Simulation summary

Mg4Ni3Rh (space group R-3m) was studied in DFT-r2SCAN, where its nearest neighbours (Mg–Ni) equals 2.59 Å and its nearest neighbours (Mg–Rh) equals 2.63 Å.
BiP5 (space group P2_1/m) was studied in DFT-r2SCAN, where its nearest neighbours (P–P) equals 2.17 Å and its nearest neighbours (Bi–P) equals 2.82 Å.
Within DFT-r2SCAN, In5PdCa (space group P4/mmm) is found to have a nearest neighbours (Pd–In) of 2.80 Å, a nearest neighbours (In–In) of 3.03 Å and a nearest neighbours (Ca–In) of 3.25 Å.
Within DFT-r2SCAN, Bi4Rh6Mg (space group P-6m2) is found to have a nearest neighbours (Rh–Bi) of 2.63 Å and a nearest neighbours (Mg–Bi) of 3.22 Å.